compound; space group; system; measured; method; remark; result
alpha-SnS; Pnma; sheet, 1 layer; -; rVV10; -; cleavage energy Ecl 0.54 J/m^2
rhombohedral bismuth iodide; R-3; two-dimensional crystal, number of layers: 2; -; revTPSS; -; reciprocal of the direction-averaged inverse hole effective mass 3.295 m_e
ZnGeN2; P3m1; neutral Zn-on-Ge antisite, 36-atom cell; -; PBE+D3; -; computed highest occupied to lowest unoccupied eigenvalue gap 0.000 eV
SnSi2Ge3; Imm2; (010) slab, H-terminated 18.0 Å slab; -; PBEsol; -; E_vac − E_CBM 3.69 eV
TiNiGe2; Pmn21; (100) slab, 7.7 Å thick film; -; PBE; -; density of states N(E) averaged over approximately EF ± 0.2 eV 0.613 states/eV per atom
CoRuSi4; P4/mmm; -; -; PBEsol; -; mean atomic volume 13.6 A^3/atom
GaAl2P3; P3m1; (11-20) slab, 7.8 Å thick film; -; AM05; -; E_vac − E_CBM 4.10 eV
VCoSi; F-43m; -; -; PBE; -; lowest zone-center optical phonon frequency (negative if imaginary) 295.0 cm^-1
YSeH; P-6m2; -; -; PBEsol; -; computed bandgap 1.36 eV
Ti2TaGe3; P2/c; -; -; PBEsol; -; computed bandgap 0.00 eV
HCdOCl; P63mc; (11-20) surface, 5.5 Å film; -; HSE06@PBE; -; ionization potential (IP) 8.49 eV
MgTaNbO6; P-421m; -; -; r2SCAN; -; computed bandgap 2.84 eV
Sn3Si4; R3m; aluminum substituting for tin (AlSn) (site 4 of 6), 16.7% Al substitution; -; PBE; doubtful; "M_tot per cell 0.295 μ_B; maximum atom-resolved spin moment 0.036 μ_B"
PtNiCu2; Cm; (010) slab, 7.9 Å thick film; -; PBEsol; -; "density of states N(E) averaged over approximately EF ± 0.2 eV 0.954 states/eV per atom; maximum atom-resolved spin moment 0.661 μ_B"
aluminum nitride; -; (11-20) slab, 6.3 Å thick film; AlN (P63mc): ionisation energy 9.5 eV (air-exposed epitaxial film, unchanged after sputter and anneal, synchrotron ARUPS); vdW-DF-C09; -; ionization potential (IP) 5.94 eV
scandium aluminate; R32; magnesium substituting for aluminum (MgAl), 12.5% Mg substitution; -; PBEsol; -; "M_tot per cell 0.979 μ_B; maximum atom-resolved spin moment 0.068 μ_B"
monoclinic germanium arsenide; C2/m; two-dimensional crystal, 1L nanosheet; -; r²SCAN+D3(BJ); -; reciprocal of the direction-averaged inverse hole effective mass 0.386 m_e
CdZnSSe; Pmc21; neutral selenium-on-sulfur antisite (SeS), 32-atom cell, μi = μi(pure element); -; LDA; doubtful: it includes the strain energy of another functional's geometry; formation energy 0.30 eV
BaHfN2; R3m; (11-20) slab, 7.3 Å thick film; -; PBEsol; -; "average nearest-neighbor distance ⟨dNN⟩ 2.125 Å; separation of the film's two opposite outermost atomic planes 6.282 Å; smallest interatomic separation 1.949 Å"
lutetium tantalate; Pc; (010) slab, 10.1 Å thick film; -; HSE06; -; ionization potential (IP) 8.43 eV
6H-lead(II) iodide; P3m1; tellurium substituting for iodine (TeI) (site 3 of 6), 1 out of 24; undoped PbI2 (P-3m1): band gap 2.6 eV (300 K); HSE06; -; "computed widest gap in the density of states around EF 2.332 eV; computed highest occupied to lowest unoccupied eigenvalue gap 0.169 eV; M_tot per cell 1 μ_B; maximum atom-resolved spin moment 0.299 μ_B"
silicon; -; neutral hydrogen interstitial (H_i), simulation box of 32 atoms; undoped Si (diamond, Fd-3m): band gap 1.12 eV (300 K); PBEsol; -; "computed widest gap in the density of states around EF 0.220 eV; computed highest occupied to lowest unoccupied eigenvalue gap 0.000 eV"
Sn2HfGeN4; Cm; -; -; PBEsol; -; "computed widest gap in the density of states around EF 1.148 eV; computed highest occupied to lowest unoccupied eigenvalue gap 1.148 eV"
Na4SiGeO6; Cm; -; -; PBEsol; doubtful: it includes the strain energy of another functional's geometry; formation energy -2.11 eV per atom
InGaAs2; Cm; (010) surface, 4.1 Å film; -; PBE; -; ionization potential (IP) 5.08 eV
SnGeN2; Ima2; (010) slab, 7.7 Å thick film; -; HSE06@PBE; -; ionization potential (IP) 4.92 eV
SnSiGeO6; P1; -; -; PBEsol; -; "VRH shear modulus G 17.61 GPa; aggregate Young's modulus Y (VRH) 44.03 GPa; highest Gamma-point phonon wavenumber of the calculated cell 986.0 cm^-1; enthalpy of mixing ΔH_mix from the C2 end members SnGe2O6 and SnSi2O6 4.505 meV/atom; νH 0.250; polycrystalline longitudinal sound velocity 3.615 km s⁻¹"
TiWO5; Pmn21; fluorine substituting for oxygen (FO) (next to 1 Ti and 1 W), 5% F substitution; -; r²SCAN+SOC; -; density of states N(E) averaged over approximately EF ± 0.4 eV 0.091 states/eV per atom
FeCoNiAl; P4mm; -; -; PBE; doubtful: it includes the strain energy of another functional's geometry; formation energy -0.29 eV per atom
Hf3S5Te; -; Sb substituting for Te in a sheet, 1 in 4; -; PBE; -; "cell length a 6.373 Å; z_max − z_min of the atomic positions 3.442 Å; ⟨d⟩ from the doped site to its 3 NNs 2.962 Å; relative change in area per atom -0.878 %"
Ga5P4As; Cm; (010) slab, 3.9 Å thick film; -; WC; -; E_vac − E_CBM 3.75 eV
kyawthuite (bismuth antimonate); C2/c; neutral bismuth-on-antimony antisite (BiSb), 36-atom cell, μi = μi(pure element); -; PBE+D3; doubtful: it includes the strain energy of another functional's geometry; formation energy 2.32 eV